Computed values

Within AM05, Y2CoMnCSi2 (Cm, no. 8) (uniaxial [001] strain of -3%, laterally clamped) is found to have an electronic DOS in a window of about ±0.2 eV centered on the Fermi energy of 0.409 states/eV per atom.
NaFeSb2O6 (R3, no. 146) was studied in r2SCAN+rVV10 (remark: not the ground state), where its maximum spin magnetic moment on a single atom equals 4.074 μ_B.
In8Ge3 (C2/m, no. 12) (under biaxial strain of +3.6% in the (001) plane) was studied in PBEsol, where its mean in-plane stress σ∥ (positive = tensile) equals -0.682 GPa.
Fe2NiZnC (P4/mmm, no. 123) (parallel spins) was studied in PBEsol, where its V/N equals 10.3 Å³/atom.
Cd4MgZnSe4Te2 (Pmm2) (at 3 GPa) was studied in PBEsol, where its Debye temperature ΘD from the average sound velocity equals 176.4 K.
Within BLYP, Mn2NiMg3 (P4/mmm, no. 123) (in the unit cell of Mn2NiAl3) is found to have a magnetization M of 0.88 Bohr magnetons per atom.
Within r2SCAN, RuFeP2 (P21/m, no. 11) is found to have an electronic DOS in a window of about ±0.2 eV centered on the Fermi energy of 0.310 states/eV per atom, a spin polarization near EF of -17.67 % and a maximum spin magnetic moment on a single atom of 0.589 μ_B.
Within HSE06, Mn2N (Pbcn, no. 60) (non-spin-polarized) is found to have a theoretical band gap of 0.00 eV.
La2S2Se (R-3m, no. 166) was studied in rev-vdW-DF2 (remark: without LO-TO splitting), where its highest-frequency Γ mode without LO–TO splitting equals 235 1/cm.
C2Cl3N (P21/c, no. 14) (at 1.5 GPa) was studied in r2SCAN+D3(BJ), where its electron band mass equals 1.23 m₀.
Within PBEsol, Co2PtNiSi2 (P-4m2, no. 115) is found to have a theoretical band gap of 0.00 eV.
NpCuSbO (P4/nmm, no. 129) was studied in PBEsol+SOC, where its magnetization M equals 0.72 Bohr magnetons per atom.